crystal & symmetry & case & method & Seebeck coefficient at 300 K (doping 1e+18 per cm³) [μV/K] & Seebeck coefficient at 300 K (doping 1e+19 per cm³) [μV/K] & Seebeck coefficient at 300 K (doping 1e+20 per cm³) [μV/K] & Seebeck coefficient at 300 K (doping 1e+21 per cm³) [μV/K] \\
\hline
CaCu2F8 (calcium copper fluoride) & I422 & conduction electrons & HSE06 with spin–orbit coupling & -723 & -524 & -328 & -142 \\